AM05 run on Sn8Pt3Pd (space group Pm-3m, No. 221) (remark: doubtful) finished: density of states within about 0.4 eV of the Fermi level = 0.421 states/eV per atom
BEEF-vdW run on Mn4SrBaO8 (space group P-31m, No. 162) finished: density of states within about 0.4 eV of the Fermi level = 0.376 states/eV per atom, spin polarisation near the Fermi level = 97.94 %, largest spin moment on one atom = 3.577 μB
DFT (PBEsol) run on Pd12WMg3 (space group P4/mmm, No. 123), at 6 GPa finished: density of states within about 0.4 eV of the Fermi level = 0.705 states/eV per atom
DFT-LDA run on WVSTe3 (space group P3m1), spins alternating (0001) planes finished: density of states within about 0.4 eV of the Fermi level = 0.466 states/eV per atom, largest spin moment on one atom = 0.580 μB
r2SCAN meta-GGA run on Ga4RhRu5Mn2 (space group Cm, No. 8), +3% biaxial strain in (010), no Poisson relaxation (remark: not the ground state) finished: density of states within about 0.4 eV of the Fermi level = 0.644 states/eV per atom, spin polarisation near the Fermi level = 36.55 %, largest spin moment on one atom = 3.650 μB, energy relative to the unstrained cell = 33.55 meV/atom, mean in-plane stress, positive in tension = 12.29 GPa
SOGGA run on SnGeSeTe (space group R-3m, No. 166), R-3m ordering, 38% unlike pairs finished: density of states within about 0.4 eV of the Fermi level = 0.102 states/eV per atom
PBEsol+SOC run on TiUCsTe5 (space group Pmma, No. 51) finished: density of states within about 0.4 eV of the Fermi level = 0.857 states/eV per atom, largest spin moment on one atom = 1.374 μB, largest orbital moment on one atom, in size = 1.979 μB
PBEsol+SOC run on TaRuO4 (space group P2/c, No. 13) finished: density of states within about 0.4 eV of the Fermi level = 0.466 states/eV per atom, largest spin moment on one atom = 0.790 μB, largest orbital moment on one atom, in size = 0.072 μB
DFT-LDA run on TaHfC2 (space group C2/m), on the lattice of TaNbC2 finished: density of states within about 0.4 eV of the Fermi level = 0.259 states/eV per atom
HSE06 hybrid DFT run on Co5IrSc6 (space group Cmmm, No. 65), +4.5% [001] uniaxial strain, lateral dimensions fixed finished: density of states within about 0.4 eV of the Fermi level = 0.352 states/eV per atom, spin polarisation near the Fermi level = -11.77 %, largest spin moment on one atom = 1.436 μB
SOGGA run on ScHf3Ge4Sb4 (space group Pmm2, No. 25) finished: density of states within about 0.4 eV of the Fermi level = 0.420 states/eV per atom
r2SCAN meta-GGA run on TiW2Mo4Al (space group R3m), -1% uniaxial strain along [0001] finished: density of states within about 0.4 eV of the Fermi level = 0.789 states/eV per atom, energy relative to the unstrained cell = 1.437 meV/atom, uniaxial stress, positive in tension = -2.796 GPa